{"formula": "α-cristobalite SiO2(101) with 4.9 single silanols per nm²", "case": "band of the bend of OH bonded to Si (one mode per cell) at the reacting site after the step La-O-H* + Hf(NMe2)4 → La-O-Hf(NMe2)3* + HNMe2 (earlier: LaCp3 binds at O-H and loses Cp as CpH, then H2O replaces the grafted group's Cp with OH, releasing CpH (twice)), 1.6 nm² cell", "xc": "rev-vdW-DF2", "remark": "not checked against measurements; other bonds also changed, which the equation doesn't show; the product may have lower forms", "infrared intensity per cell for polarization perpendicular to the surface [km/mol]": 4.7}